crystal & symmetry & case & method & remark & result & lab value \\
\hline
Ti$_3$NiSi$_4$ & Pm & Ge-for-Si substitution (Ge$_{\mathrm{Si}}$) (10-fold site), 25% Ge substitution & rev-vdW-DF2 & - & electronic density of states near the Fermi level (within about 0.4 eV) 0.551 states/eV per atom & - \\
SnGe$_6$C & P3m1 & neutral Sn monovacancy (V$_{\mathrm{Sn}}$), periodic cell with 32 atoms & DFT-PBEsol & - & electronic density of states near the Fermi level (within about 0.4 eV) 0.186 states/eV per atom & - \\
PdAu & - & (001) film, about 12 Å thick ({111} on the underlying cubic axes) & DFT (LDA) & - & work function φ 5.81 eV & - \\
(101) CuAl2-type Zr$_2$Ni surface & - & t$_{film}$ = 8.2 Å & DFT (r2SCAN) & doubtful: it includes the strain energy of another functional's geometry & surface formation energy 1.86 J m-2 & - \\
In3P2Sb & P3m1 & Si substituting for Sb, 1 in 4 & DFT-PBEsol & - & lattice parameter a 4.247 Å; c-axis length 10.61 Å; ⟨d⟩ from the doped site to its 4 NNs 2.558 Å; relative change in mean atomic volume -2.472 % & - \\
VInB$_2$O$_6$ & R$\bar{3}$ & - & SCAN & - & largest on-site spin moment 1.848 μB & - \\
β-iron(II) telluride & - & - & rVV10 & - & electronic density of states near the Fermi level (within about 0.4 eV) 0.726 states/eV per atom; spin polarization P close to the Fermi level 10.43 %; largest on-site spin moment 1.988 μB & ordered moment = 2.3 μB (for Fe, approximate) \\
Al2Cd & I4/mmm & - & DFT-PBE & - & cell volume per atom 19.0 Å3/atom & - \\
CoNi2Si6 & Immm & - & DFT-PBEsol & - & lattice parameter a 3.784 Å; b lattice parameter 5.332 Å; c-axis length 11.35 Å; D$_{calc}$ 5.002 g cm⁻³; average nearest-neighbor distance 2.303 Å; shortest interatomic distance d$_{min}$ 2.295 Å & - \\
(110) zincblende aluminum nitride surface & - & t$_{film}$ = 7.8 Å & SCAN & - & E$_{vac}$ − E$_{VBM}$ 5.71 eV & AlN (P63mc): ionisation energy = 9.5 eV (air-exposed epitaxial film, unchanged after sputter and anneal, synchrotron ARUPS) \\
(100) α-cristobalite germania surface & - & t$_{film}$ = 7.4 Å & DFT-PBEsol & - & surface formation energy 0.41 J m-2 & - \\
niobium monocarbide & F$\bar{4}$3m & neutral interstitial H (H$_{\mathrm{i}}$), periodic cell with 32 atoms & DFT-PBEsol & - & electronic density of states near the Fermi level (within about 0.4 eV) 0.468 states/eV per atom & - \\